p(2×1)-O/W(110) (0.5 ML, threefold hollow), surface W atom (bonded to O and 10 W, and to F of the adsorbate; 1.2 Å below the adsorbate-free surface's top heavy atom; one of 3 alike) beside reacted MoF6 (split into F5Mo (on O and W) and F (on W)), adsorption density 0.88 nm⁻² by r²SCAN ΔSCF on r²SCAN+rVV10 geometries (remark: its lab check passed, but had no case like this; other products may be lower) → core-level W 4f7/2 binding energy (from the Fermi level, calibrated to one measured line) 31.75 eV, core-level W 4f7/2 binding-energy shift (relative to the substrate's own line) 0.36 eV, initial-state part of the W 4f7/2 shift (relative to the substrate's own line) 0.50 eV, final-state (screening) part of the W 4f7/2 shift (relative to the substrate's own line) -0.14 eV